Calculated properties

gas-phase reaction AlH(CH3)Cl → Al(CH3) + HCl by optB88-vdW//PBE0-D3(BJ) (remark: the same calculation in ωB97M-V missed its lab check) -> reaction enthalpy at 298 K 265.4 kJ/mol
bare Ru(0001), C atom (bonded to H and 2 C, and to Ru of the surface; one of 4 alike) of intact adsorbed MgCp2, coverage 0.99 per nm² by r2SCAN ΔSCF on r2SCAN+rVV10 geometries (remark: its lab check passed, but had no case like this; partly dissociated, with a bond stretched by over 18%) -> binding energy E$_b$ of the carbon 1s level with respect to the Fermi energy after calibration to one experimental line 284.03 eV
AlN (wurtzite), Zn content 16.7% and Hf content 16.7% of cation sites, zero pressure, one Al$_{32}$Zn$_8$Hf$_8$N$_{48}$ SQS by HSE06 (remark: not checked against measurements) -> a-axis length 3.221 angstrom, c 5.054 angstrom
bare CoSi$_2$(111) slab whose topmost trilayer is Si–Co–Si, surface Si atom (bonded to 3 Co and 3 Si, and to C of the adsorbate; 0.1 Å below the adsorbate-free surface's top heavy atom; one of 2 alike) beside intact adsorbed hexafluorobutadiene, adsorption density 0.91 nm⁻² by PBEsol ΔSCF on r2SCAN+rVV10 geometries (remark: its lab check passed, but had no case like this; at best metastable, as a reacted form is lower) -> binding energy E$_b$ of the silicon 2p3/2 level with respect to the Fermi energy after calibration to one experimental line 99.20 eV, ΔBE(Si 2p3/2) vs. the substrate peak -0.37 eV